Simulation summary

TiWO<sub>4</sub> in Cmmm (at 7.5 GPa) was studied in DFT (PBEsol), where its longest distance from Ti to its first shell of neighbours equals 1.965 Å and its change in volume equals -2.710 %.
Within DFT (PBE), FeB-type TiSi in Pnma (-1.5% uniaxial strain along [010]) is found to have a longest distance from Ti to its first shell of neighbours of 2.787 Å and a mean transverse strain of 0.458 %.